formula & symmetry & case & method & density of states within about 0.2 eV of the Fermi energy [states/eV per atom] & strain-induced change in total energy [meV/atom] & applied uniaxial stress (σ > 0 for tension) [GPa] \\
\hline
InCr$_2$B$_2$ & Cmmm & +4.5% [010] uniaxial strain & r²SCAN & 0.698 & 11.25 & 7.217 \\